Task: estimate the DD-r²SCAN result for the Li–H complex (Li(Zn)–Hᵢ) in monoclinic InGaZnO₄ in No. 10 (cation-ordered structure, lowest-energy configuration for each charge state) (remark: not checked against measurements).
Answer: relaxation volume (charge 0) -0.2 Å³, slope of the formation energy with tensile biaxial strain in the (001) plane (charge 0) 27 meV/% and slope of the formation energy with tensile strain under uniaxial stress along [100] (charge 0) 2 meV/%

Q: What does HSE06 on r²SCAN geometries give for a Zn atom (bonded to 4 O and 1 H; to 4 O without the defect; 1.76 Å from the defect) at interstitial H (charge -1; as H on metal; nearest metals Ga at 1.6 Å, Zn at 1.8 Å, Ga at 3.0 Å, Ga at 3.3 Å and Zn at 3.4 Å) in amorphous multicomponent oxide with In, Ga and Zn cations in a mole ratio of 1:3:2 (remark: such values missed their lab check; a learned potential made the glass; usually not the lowest form at this charge)?
A: The quadrupole coupling C_Q of ⁶⁷Zn is -20.5 MHz.

Q: What does r²SCAN+rVV10 give for one HCl molecule in organosilicate glass (SiCOH) with two methyl groups to three Si (modelled as Si27C18O45H54) (at one cell's bottleneck, centred 1.39 Å from the nearest atom of the undisturbed glass, closest contact H to O 1.99 Å) (remark: not checked against measurements; the glass is a bond-switching model)?
A: The barrier to permeation (highest point of the easiest path through the glass, relative to the free gas) is 0.44 eV, the barrier to diffusion (highest point of the easiest path through the glass, relative to the lowest site) is 0.85 eV and the zero-point correction to the barrier to permeation is 0.06 eV.

Q: What does ωB97M-V//PBE0-D3(BJ) in PySCF give for the gas-phase reaction ZnCl(NEtMe) → ZnCl + NEtMe (remark: not checked against measurements)?
A: The bond dissociation enthalpy at 298 K is 277.0 kJ/mol.

Task: estimate the DFT-HSE06 result for a P dopant on a Mo site in rhombohedral MoS₂ (remark: this method missed its lab check).
Answer: transition level above valence band (0/-1) 0.21 eV and transition level below conduction band (0/-1) 1.13 eV

Q: What does r²SCAN+rVV10//rev-vdW-DF2 give for Al(N(CH3)2) adsorbed on Al/Rh-terminated RhAl(110) (remark: the same calculation in rev-vdW-DF2 missed its lab check)?
A: The formation energy (against Al(s), CH4(g), NH3(g) and H2(g)) is 0.07 eV.

Q: What does r²SCAN+rVV10 on r²SCAN geometries give for cleavage on the (11-20) plane of TaN in P-6m2 (WC-type structure, with a stepped cut in a cell of 2.88 × 10.17 Å) (remark: not checked against measurements; r2SCAN probably overstates the clean faces' magnetism)?
A: The relaxed work of separation (both faces together, for the lowest structure found in r2SCAN) is 7.31 J/m².

Q: What does scalar-relativistic PBE0 give for an isolated pair of neutral Mo and Rh atoms (lowest electronic state found, relative to the separate atoms) (remark: not checked against measurements)?
A: The interaction energy (1.3 Å apart) is 38.30 eV, the interaction energy (1.4 Å apart) is 21.52 eV, the interaction energy (1.5 Å apart) is 11.37 eV, the interaction energy (1.6 Å apart) is 5.373 eV, the interaction energy (1.8 Å apart) is 0.058 eV and the interaction energy (2 Å apart) is -1.583 eV.

Task: estimate the DD-PBE0 on HSE06 geometries result for a Sb dopant on a Zr site in monoclinic ZrO₂ (charge 0, spin 1/2, about C1 symmetry, nucleus: Zr with 7 O at 2.05 to 2.28 Å, 3.89 Å from the atom with the most spin) (remark: this charge is never the stable one; the isotropic part lacks core polarization).
Answer: axial ⁹¹Zr hyperfine coupling b (A∥ = a + 2b) -1.42 MHz

Task: estimate the ωB97X-D3(BJ) result for gaseous AlMe2(OtBu)⁻ (doublet, anion of: (tert-butoxo)dimethylaluminium) (remark: the ion is at best metastable).
Answer: zero-point energy 5.335 eV

Q: What does scalar-relativistic r²SCAN give for the magnesium–scandium neutral-atom pair in isolation (lowest electronic state found, unrestricted calculation)?
A: The expectation value of S² (1.6 Å apart) is 3.80, the expectation value of S² (1.8 Å apart) is 1.84, the expectation value of S² (2 Å apart) is 1.85, the expectation value of S² (2.2 Å apart) is 3.76, the expectation value of S² (2.4 Å apart) is 3.76 and the expectation value of S² (2.6 Å apart) is 3.76.

Q: What does RPBE give for Si on Ru's site next to a vacancy of Ru in hcp Ru in P63/mmc (in the lowest form on its migration path) (remark: a rival form or path lies close; the same calculation in PBEsol missed its lab check)?
A: The relaxation volume is -5.0 Å³.

Q: What does LAK on r²SCAN geometries give for a Zn atom (bonded to 5 O; 3.86 Å from the defect) at an O vacancy holding one H (charge -1; as H on metal; the missing O was bonded to 1 In and 3 Zn; nearest metals In at 1.9 Å, Zn at 1.9 Å, Zn at 2.3 Å, Zn at 2.4 Å and Zn at 3.6 Å) in amorphous In-Zn mixed oxide with a molar In-to-Zn ratio of 1:2 (remark: such values missed their lab check; a learned potential made the glass; it may ionize in a larger cell; metals trap two of the electrons, and in HSE06 such forms are almost never as stable as charge +1; the sign means little, as η is near 1)?
A: The quadrupole coupling C_Q of ⁶⁷Zn is -14.5 MHz.

Q: What does r²SCAN+rVV10 give for one NH3 molecule in amorphous SiO2 of ordinary density, built by bond switching (at one cell's lowest site, centred 2.28 Å from the nearest atom of the undisturbed glass, closest contact N to Si 2.03 Å, at rest) (remark: the glass is a bond-switching model)?
A: The harmonic wavenumber of the guest with the glass held still (highest mode) is 3520 cm-1, the harmonic wavenumber of the guest with the glass held still (2nd highest mode) is 3520 cm-1, the harmonic wavenumber of the guest with the glass held still (3rd highest mode) is 3410 cm-1, the harmonic wavenumber of the guest with the glass held still (4th highest mode) is 1630 cm-1, the harmonic wavenumber of the guest with the glass held still (5th highest mode) is 1630 cm-1 and the harmonic wavenumber of the guest with the glass held still (6th highest mode) is 1280 cm-1.

Q: What does rev-vdW-DF2//r²SCAN+rVV10 give for the reaction Ru(EtCp)2 → C14H17Ru* + H* (by C-H scission; Ru(EtCp)2 = bis(ethylcyclopentadienyl)ruthenium) at a full inhibitor layer of diethyl sulfide (bound by Et2S → C4H9S* + ½ H2; 2.7 per nm²) on bare (111) face of copper (1.48 nm² periodic slab model) (remark: not checked against measurements; the inhibitors move aside, over an unknown barrier)?
A: The reaction energy (from the separated reactants to the adsorbed products) is 0.76 eV.

Task: estimate the r²SCAN+rVV10 result for a shorted capacitor of tetragonal (P4mm) KNbO3 (001) between Ir-ended IrAl(001) electrodes (17 cation planes thick, ending in KO, CsCl-type IrAl strained to fit the film, abrupt single-domain model) (remark: not checked against measurements; the electrode is strained by up to 6.1%; carriers spilled into the film in r2SCAN+rVV10, so barriers and fields reflect a pinned band edge, not the interface).
Answer: out-of-plane polarization in the film's middle as a share of the bulk's 74 %

Q: What does DFT-HSE06 give for interstitial Pd in C in Fd-3m (with the pure elements as reservoirs) (remark: a lower state may be missing; not converged with the cell's size; a hybrid suits this metal reservoir poorly; not checked against measurements)?
A: The formation energy with Fermi level in mid gap is 21.38 eV, the most stable charge with Fermi level in mid gap is 0.00 e, the formation energy with Fermi level at valence band top (charge +1) is 20.20 eV, the formation energy with Fermi level at valence band top (charge 0) is 21.38 eV, the formation energy with Fermi level at valence band top (charge -1) is 24.58 eV and the formation energy with Fermi level at valence band top (charge -2) is 29.40 eV.

Q: What does HSE06+rVV10 on r²SCAN+rVV10 geometries give for single Nb adatom on a free-standing pristine 1H-WS₂ monolayer (remark: the same calculation in r2SCAN+rVV10 missed its lab check)?
A: The energy relative to the free atom (at the transition state for passing through) is 0.46 eV.

Q: What does DFT-HSE06 give for tetragonal (P42/nmc) HfO2 with Al on 6.25% of the cation sites and Ta on 6.25% of the cation sites (stress-free, one quasi-random Hf28Al2Ta2O64 cell) (remark: not checked against measurements; the tetragonal cell is distorted, and is tetragonal only on average)?
A: The shortest edge of the pseudocubic cell is 5.045 Å, the middle edge of the pseudocubic cell is 5.087 Å and the longest edge of the pseudocubic cell is 5.241 Å.

Task: estimate the r²SCAN+rVV10 result for the etch step (*Si)SiBr3 + HF(g) + H2O(g) → *SiH + H2O(g) + SiBr3F(g) (HF breaking the last Si-Si back bond, with H2O as the proton's relay) on Si(111) whose top-layer Si atoms each carry one H (in-plane supercell area: 1.15 nm2).
Answer: zero-point correction to the co-adsorption energy of both molecules before reaction 0.15 eV and zero-point correction to the reaction energy (from the separated reactants to the separated products) 0.02 eV

Task: estimate the PW6B95-D3(BJ)//ωB97X-D3(BJ) result for the gas-phase insertion Ta(CH3)3Cl2 + SiH2 → Ta(SiH2CH3)(CH3)2Cl2 (remark: the same calculation in ωB97M-V missed its lab check on activation energies; a lower saddle may exist).
Answer: activation enthalpy at 298 K (from separated reactants, singlet path) 7.1 kJ/mol

Task: estimate the r²SCAN+rVV10 result for AlCl3 adsorbed on bare tetragonal SrTiO3(001), TiO2-ended (coverage 0.83 per nm², intact) (remark: partly dissociated, with a bond stretched by over 18%; the real surface's reconstruction is left out).
Answer: shortest bond from adsorbate Cl to surface Ti 2.36 Å, shortest bond from adsorbate Al to surface O 1.87 Å and largest change in Al-Cl bond length on adsorption 0.419 Å

Task: estimate the LAK on r²SCAN geometries result for a Ga atom (bonded to 4 O; 2.81 Å from the defect) at an O vacancy holding two H (charge 0; as two H on metals; the missing O was bonded to 3 Ga; nearest metals Ga at 1.6 Å, Ga at 2.0 Å, Ga at 2.1 Å, Ga at 3.5 Å and Ga at 3.5 Å) in amorphous Ga-Zn oxide (Ga:Zn = 5:1) (remark: such values missed their lab check; a learned potential made the glass).
Answer: quadrupole coupling C_Q of ⁷¹Ga 11.8 MHz

Q: What does one-shot HSE06 on r²SCAN+rVV10 orbitals and geometries give for a free-standing (101) film of 5 cation layers cut from tetragonal (P42/nmc) HfO2 (indexed on a 3.6 × 3.6 × 5.2 Å cell, with 3 H2O taken up on each face per 45 Å² cell) (remark: not checked against measurements; it may have no barrier to the lower form; only metastable)?
A: The energy relative to the bulk monoclinic (P21/c) phase and free H2O at 0 K is 148.3 meV per cation.